DFT results

We ran GGA-PBEsol on Sc2Y2GaN5 in R-3m (on the lattice of Sc2In2GaN5) and found that its c33 is 436.2 GPa, its c44 is 138.9 GPa, its VRH Poisson's ratio is 0.270, its longitudinal sound speed in the polycrystalline material is 8.398 km s⁻¹, its transverse elastic wave velocity in the polycrystal is 4.715 km s⁻¹ and its Debye characteristic temperature from elastic data is 695.1 K. When RbInS2 in R-3m is calculated with GGA-PBEsol, the c33 is 84.46 GPa, the c44 is 24.88 GPa, the VRH Poisson's ratio is 0.287, the longitudinal sound speed in the polycrystalline material is 4.245 km s⁻¹, the transverse elastic wave velocity in the polycrystal is 2.320 km s⁻¹ and the Debye characteristic temperature from elastic data is 264.1 K. When Hf5Se4 in I4/m is calculated with r²SCAN, the c33 is 172.4 GPa, the c44 is 69.50 GPa, the VRH Poisson's ratio is 0.272, the longitudinal sound speed in the polycrystalline material is 3.926 km s⁻¹, the transverse elastic wave velocity in the polycrystal is 2.196 km s⁻¹ and the Debye characteristic temperature from elastic data is 263.0 K. When Sc4CoPd2Zn in R-3m is calculated with GGA-PBEsol, the c33 is 176.9 GPa, the c44 is 43.11 GPa, the VRH Poisson's ratio is 0.332, the longitudinal sound speed in the polycrystalline material is 5.186 km s⁻¹, the transverse elastic wave velocity in the polycrystal is 2.604 km s⁻¹ and the Debye characteristic temperature from elastic data is 338.9 K. When Al7AsSb6 in I-4m2 is calculated with r²SCAN, the c33 is 88.59 GPa, the c44 is 42.67 GPa, the VRH Poisson's ratio is 0.256, the Vickers hardness (empirical model) is 5.101 GPa, the longitudinal sound speed in the polycrystalline material is 4.985 km s⁻¹ and the transverse elastic wave velocity in the polycrystal is 2.855 km s⁻¹. We ran GGA-PBEsol on HfFeAs in P-62m (on the lattice of NbFeAs) and found that its c33 is 388.0 GPa, its c44 is 147.6 GPa, its VRH Poisson's ratio is 0.300, its longitudinal sound speed in the polycrystalline material is 5.717 km s⁻¹, its transverse elastic wave velocity in the polycrystal is 3.054 km s⁻¹ and its Debye characteristic temperature from elastic data is 424.5 K. When GeSnO3 in R3m is calculated with HSE, the c33 is 147.3 GPa, the c44 is 47.22 GPa, the VRH Poisson's ratio is 0.306, the longitudinal sound speed in the polycrystalline material is 5.777 km s⁻¹, the transverse elastic wave velocity in the polycrystal is 3.055 km s⁻¹ and the Debye characteristic temperature from elastic data is 425.6 K. We ran r²SCAN on Ba2HfO4 in I4/mmm and found that its c33 is 200.5 GPa, its c44 is 45.84 GPa, its VRH Poisson's ratio is 0.279, its longitudinal sound speed in the polycrystalline material is 5.255 km s⁻¹, its transverse elastic wave velocity in the polycrystal is 2.911 km s⁻¹ and its Debye characteristic temperature from elastic data is 377.6 K. When Ti2S in P63/mmc is calculated with GFN1-xTB (tight binding), the c33 is 219.6 GPa, the c44 is 80.50 GPa, the VRH Poisson's ratio is 0.284, the longitudinal sound speed in the polycrystalline material is 5.782 km s⁻¹, the transverse elastic wave velocity in the polycrystal is 3.176 km s⁻¹ and the Debye characteristic temperature from elastic data is 412.0 K. We ran rev-vdW-DF2 on Ga2SSe2 in P-3m1 and found that its c33 is 28.71 GPa, its c44 is 4.60 GPa and its VRH Poisson's ratio is 0.344. When V3MoC4 in I4/mmm is calculated with GGA-PBEsol, the c33 is 722.2 GPa, the c44 is 187.0 GPa, the VRH Poisson's ratio is 0.230, the longitudinal sound speed in the polycrystalline material is 9.686 km s⁻¹, the transverse elastic wave velocity in the polycrystal is 5.735 km s⁻¹ and the Debye characteristic temperature from elastic data is 905.1 K. When Sr3Al3Si2SbO14 in P321 is calculated with r²SCAN, the c33 is 218.0 GPa, the c44 is 65.50 GPa, the VRH Poisson's ratio is 0.288, the longitudinal sound speed in the polycrystalline material is 6.728 km s⁻¹, the transverse elastic wave velocity in the polycrystal is 3.673 km s⁻¹ and the Debye characteristic temperature from elastic data is 521.9 K. We ran r²SCAN on VMnAl2 in P4/mmm (remark: doubtful) and found that its c33 is 208.8 GPa, its c44 is 124.7 GPa, its VRH Poisson's ratio is 0.220, its longitudinal sound speed in the polycrystalline material is 7.139 km s⁻¹, its transverse elastic wave velocity in the polycrystal is 4.279 km s⁻¹ and its Debye characteristic temperature from elastic data is 585.4 K. We ran GGA-PBEsol on Mg4Au3Pb in R-3m and found that its c33 is 87.78 GPa, its c44 is 19.63 GPa, its VRH Poisson's ratio is 0.362, its longitudinal sound speed in the polycrystalline material is 3.209 km s⁻¹, its transverse elastic wave velocity in the polycrystal is 1.491 km s⁻¹ and its Debye characteristic temperature from elastic data is 187.4 K. We ran GGA-PBEsol on Ru3PtNiAl5 in P4mm and found that its c33 is 351.2 GPa, its c44 is 111.3 GPa, its VRH Poisson's ratio is 0.286, its longitudinal sound speed in the polycrystalline material is 6.242 km s⁻¹, its transverse elastic wave velocity in the polycrystal is 3.415 km s⁻¹ and its Debye characteristic temperature from elastic data is 481.0 K. We ran HSE03 on TiZnPb2 in P4/mmm and found that its c33 is 122.7 GPa, its c44 is 14.45 GPa, its VRH Poisson's ratio is 0.373, its longitudinal sound speed in the polycrystalline material is 3.073 km s⁻¹, its transverse elastic wave velocity in the polycrystal is 1.383 km s⁻¹ and its Debye characteristic temperature from elastic data is 165.6 K. We ran GGA-PBEsol on La2CoLiC in P4/mmm and found that its c33 is 258.4 GPa, its c44 is 25.39 GPa, its VRH Poisson's ratio is 0.287, its longitudinal sound speed in the polycrystalline material is 4.787 km s⁻¹, its transverse elastic wave velocity in the polycrystal is 2.617 km s⁻¹ and its Debye characteristic temperature from elastic data is 318.2 K. When ScSb2O4Cl in P4/mmm (on the lattice of LuSb2O4Cl) is calculated with GGA-PBEsol, the c33 is 85.55 GPa, the c44 is 23.03 GPa, the VRH Poisson's ratio is 0.253, the longitudinal sound speed in the polycrystalline material is 4.942 km s⁻¹, the transverse elastic wave velocity in the polycrystal is 2.840 km s⁻¹ and the Debye characteristic temperature from elastic data is 381.3 K. We ran r²SCAN on W2RuPd2Si4 in P3m1 (on the lattice of W2RuNi2Si4) and found that its c33 is 374.6 GPa, its c44 is 59.94 GPa, its VRH Poisson's ratio is 0.410, its longitudinal sound speed in the polycrystalline material is 6.073 km s⁻¹, its transverse elastic wave velocity in the polycrystal is 2.377 km s⁻¹ and its Debye characteristic temperature from elastic data is 327.4 K. We ran r²SCAN on Ag2AlGaO4 in R-3m and found that its c33 is 478.8 GPa, its c44 is 15.15 GPa and its VRH Poisson's ratio is 0.351. When TlLuTe2 in P63/mmc (on the lattice of CsLuTe2) is calculated with r²SCAN, the c33 is 35.73 GPa, the c44 is 6.62 GPa, the VRH Poisson's ratio is 0.228, the longitudinal sound speed in the polycrystalline material is 2.208 km s⁻¹, the transverse elastic wave velocity in the polycrystal is 1.312 km s⁻¹ and the Debye characteristic temperature from elastic data is 128.3 K. We ran GGA-PBEsol on TiAu2Ga in P4/mmm and found that its c33 is 151.8 GPa, its c44 is -3.19 GPa and its largest on-site spin moment is 0.622 μB. We ran r²SCAN on PtAl5 in P-3m1 (on the lattice of NiAl5) and found that its c33 is 269.7 GPa, its c44 is 50.24 GPa, its VRH Poisson's ratio is 0.331, its longitudinal sound speed in the polycrystalline material is 6.071 km s⁻¹, its transverse elastic wave velocity in the polycrystal is 3.051 km s⁻¹ and its Debye characteristic temperature from elastic data is 416.2 K. We ran GGA-PBEsol on BaRhPb3 in I4mm and found that its c33 is 86.10 GPa, its c44 is 17.48 GPa, its VRH Poisson's ratio is 0.332, its longitudinal sound speed in the polycrystalline material is 2.967 km s⁻¹, its transverse elastic wave velocity in the polycrystal is 1.490 km s⁻¹ and its Debye characteristic temperature from elastic data is 163.1 K. When RbLi2BiCl6 in R-3 is calculated with GGA-PBEsol, the c33 is 23.24 GPa, the c44 is 5.24 GPa, the VRH Poisson's ratio is 0.286, the longitudinal sound speed in the polycrystalline material is 2.924 km s⁻¹, the transverse elastic wave velocity in the polycrystal is 1.600 km s⁻¹ and the Debye characteristic temperature from elastic data is 172.5 K. When ScTa2Ga4 in I4/mmm (on the lattice of ScV2Ga4) is calculated with GGA-PBEsol, the c33 is 388.4 GPa, the c44 is 111.2 GPa, the VRH Poisson's ratio is 0.278, the longitudinal sound speed in the polycrystalline material is 5.838 km s⁻¹, the transverse elastic wave velocity in the polycrystal is 3.238 km s⁻¹ and the Debye characteristic temperature from elastic data is 435.0 K. We ran r²SCAN on ScPd6Si2 in P-62m and found that its c33 is 161.9 GPa, its c44 is 62.32 GPa, its VRH Poisson's ratio is 0.394, its longitudinal sound speed in the polycrystalline material is 4.763 km s⁻¹, its transverse elastic wave velocity in the polycrystal is 1.991 km s⁻¹ and its Debye characteristic temperature from elastic data is 272.6 K. We ran GGA-PBEsol on Ag2CdSiSe4 in I-42m and found that its c33 is 72.62 GPa, its c44 is 20.44 GPa, its VRH Poisson's ratio is 0.378, its longitudinal sound speed in the polycrystalline material is 3.769 km s⁻¹, its transverse elastic wave velocity in the polycrystal is 1.669 km s⁻¹ and its Debye characteristic temperature from elastic data is 191.8 K. When ScTi2B6 in P6/mmm is calculated with GGA-PBEsol, the c33 is 441.2 GPa, the c44 is 250.9 GPa, the VRH Poisson's ratio is 0.113, the longitudinal sound speed in the polycrystalline material is 11.60 km s⁻¹, the transverse elastic wave velocity in the polycrystal is 7.663 km s⁻¹ and the Debye characteristic temperature from elastic data is 1209 K. We ran GGA-PBEsol on Hf3Te in I-4 and found that its c33 is 213.7 GPa, its c44 is 37.51 GPa, its VRH Poisson's ratio is 0.340, its longitudinal sound speed in the polycrystalline material is 3.778 km s⁻¹, its transverse elastic wave velocity in the polycrystal is 1.858 km s⁻¹ and its Debye characteristic temperature from elastic data is 223.6 K. We ran LDA on NbF4 in I4/mmm and found that its c33 is 69.20 GPa, its c44 is 23.59 GPa and its VRH Poisson's ratio is 0.244. We ran GGA-PBEsol on ZrCu4Al8 in I4/mmm and found that its c33 is 222.1 GPa, its c44 is 54.63 GPa, its VRH Poisson's ratio is 0.276, its longitudinal sound speed in the polycrystalline material is 6.435 km s⁻¹, its transverse elastic wave velocity in the polycrystal is 3.583 km s⁻¹ and its Debye characteristic temperature from elastic data is 488.0 K.